formula	space group	functional	result	expt.
Rb9Tl7V8O28	No. 156	DFT (r2SCAN)	electron effective mass 2.55 electron masses	-
WO3	P6mm	an independent-particle absorption spectrum (r²SCAN+D4, shifted to HSE06's gap)	electronic permittivity by independent particles 4.76; long-wave birefringence by independent particles 0.163; long-wave refractive index by independent particles 2.18; calculated height of the onset of absorption above the band gap 0.68 eV	WO3 (P21/c): electronic permittivity 5 (300 K), size of the birefringence 0.42 (single crystal, 298 K, maximum birefringence, modified Chaulnes method), refractive index 2.5 (single crystal, 298 K, mean of principal indices, modified Chaulnes method)